{"compound": "Ga3PAsSb", "space_group": "P3m1, #156", "method": "MACE-MPA-0 (machine-learned potential)", "C44 [GPa]": 27.96}
{"compound": "ordered CdS0.4Se0.2Te0.4", "space_group": "R3m, #160", "method": "PET-MAD-S 1.6 (machine-learned potential)", "C44 [GPa]": 13.70, "polycrystalline Poisson's ratio ν (Hill average)": 0.347, "polycrystalline longitudinal sound velocity [km s⁻¹]": 3.536, "polycrystalline shear wave velocity [km s⁻¹]": 1.710, "elastic Debye temperature θD [K]": 184.6}
{"compound": "strontium aluminum nitride (Sr3AlN3)", "space_group": "P63/m, #176", "method": "PET-OMat-S (machine-learned potential)", "C44 [GPa]": 36.56, "polycrystalline Poisson's ratio ν (Hill average)": 0.250, "polycrystalline longitudinal sound velocity [km s⁻¹]": 5.037, "polycrystalline shear wave velocity [km s⁻¹]": 2.908, "elastic Debye temperature θD [K]": 356.6}
{"compound": "tetragonal SiS2", "method": "SevenNet-l3i5+D3(BJ) (machine-learned potential)", "C44 [GPa]": 35.31, "polycrystalline Poisson's ratio ν (Hill average)": 0.215, "polycrystalline longitudinal sound velocity [km s⁻¹]": 4.731, "polycrystalline shear wave velocity [km s⁻¹]": 2.849, "elastic Debye temperature θD [K]": 338.2}
{"compound": "CdMg5Se6", "space_group": "P3m1", "method": "SevenNet-0 (machine-learned potential)", "C44 [GPa]": 16.51}
{"compound": "ordered HgS0.5Se0.5", "space_group": "P3m1, #156", "method": "PBEsol+D3", "remark": "doubtful", "C44 [GPa]": 8.61, "polycrystalline Poisson's ratio ν (Hill average)": 0.430, "polycrystalline longitudinal sound velocity [km s⁻¹]": 3.030, "polycrystalline shear wave velocity [km s⁻¹]": 1.061, "elastic Debye temperature θD [K]": 119.8}
{"compound": "AuAlTe2", "space_group": "P3m1", "method": "PET-OMat-S (machine-learned potential)", "C44 [GPa]": 10.48, "polycrystalline Poisson's ratio ν (Hill average)": 0.395, "polycrystalline longitudinal sound velocity [km s⁻¹]": 2.956, "polycrystalline shear wave velocity [km s⁻¹]": 1.232, "elastic Debye temperature θD [K]": 131.2}
{"compound": "Mg2SnSiN4", "space_group": "I-4", "method": "SevenNet-0 (machine-learned potential)", "C44 [GPa]": 111.6}
{"compound": "Hf3As2S3", "space_group": "P-62m, #189", "method": "MACE-MPA-0 (machine-learned potential)", "C44 [GPa]": 14.91, "polycrystalline Poisson's ratio ν (Hill average)": 0.334, "polycrystalline longitudinal sound velocity [km s⁻¹]": 4.036, "polycrystalline shear wave velocity [km s⁻¹]": 2.016, "elastic Debye temperature θD [K]": 247.5}
{"compound": "MgCdZnTe3", "space_group": "P3m1", "method": "MACE-MPA-0 (machine-learned potential)", "C44 [GPa]": 11.60}
{"compound": "MnFe2Co", "space_group": "P3m1", "method": "PET-OMat-S (machine-learned potential)", "C44 [GPa]": 114.5, "polycrystalline Poisson's ratio ν (Hill average)": 0.116, "polycrystalline longitudinal sound velocity [km s⁻¹]": 5.720, "polycrystalline shear wave velocity [km s⁻¹]": 3.771, "elastic Debye temperature θD [K]": 564.7}
{"compound": "ordered In0.5Ga0.5ScO3", "space_group": "R3, #146", "method": "SevenNet-l3i5 (machine-learned potential)", "C44 [GPa]": 67.51, "ω_max(Γ) of the simulation cell [cm^-1]": 611.8, "polycrystalline Poisson's ratio ν (Hill average)": 0.325, "polycrystalline longitudinal sound velocity [km s⁻¹]": 7.103, "polycrystalline shear wave velocity [km s⁻¹]": 3.616, "elastic Debye temperature θD [K]": 529.8}
{"compound": "KRb2Au3Sb2", "space_group": "R-3m", "method": "PET-MAD-S 1.6 (machine-learned potential)", "C44 [GPa]": 7.19, "ω_max(Γ) of the simulation cell [cm^-1]": 182.8, "ΔH_mix relative to Rb3Au3Sb2 (R-3m) and K3Au3Sb2 (R-3m) [meV/atom]": 17.43, "polycrystalline Poisson's ratio ν (Hill average)": 0.369, "polycrystalline longitudinal sound velocity [km s⁻¹]": 2.125, "polycrystalline shear wave velocity [km s⁻¹]": 0.970}
{"compound": "ordered ZnSe0.5Te0.5", "space_group": "P-4m2, #115", "method": "SevenNet-l3i5 (machine-learned potential)", "C44 [GPa]": 30.06, "polycrystalline Poisson's ratio ν (Hill average)": 0.324, "polycrystalline longitudinal sound velocity [km s⁻¹]": 3.873, "polycrystalline shear wave velocity [km s⁻¹]": 1.977, "elastic Debye temperature θD [K]": 221.2}
{"compound": "CdPSe3", "space_group": "R-3, #148", "method": "PET-OMAD-S+D3(BJ) (machine-learned potential)", "C44 [GPa]": 14.59, "polycrystalline Poisson's ratio ν (Hill average)": 0.280}
{"compound": "cadmium phosphide (CdP2)", "space_group": "I4122, #98", "method": "PET-OMat-S+D3(BJ) (machine-learned potential)", "C44 [GPa]": 42.11, "polycrystalline Poisson's ratio ν (Hill average)": 0.284}